Formula & Case & Functional & Remark & Chlorine-silicon distance in the transition-state geometry, for the bond that forms [angstrom] & Silicon-fluorine distance in the transition-state geometry, for the bond that forms [angstrom] & Si-Cl separation at the saddle point (bond broken in the reaction) [angstrom] & F-Si separation at the saddle point (bond broken in the reaction) [angstrom] & Lower bound for the TS imaginary mode (magnitude) [cm⁻¹] \\
\hline
amorphous SiO$_2$ surface with an F coverage of 4.1 nm⁻² & ligand transfer F* + SiCl4 → Cl* + SiFCl3, which hands Cl to a top Si atom (originally bonded to 3 O and 1 F), 1.45 nm² surface cell & r2SCAN+rVV10 & one patch of a glass that a learned potential made & 2.28 & 1.96 & 2.22 & 1.82 & 104 \\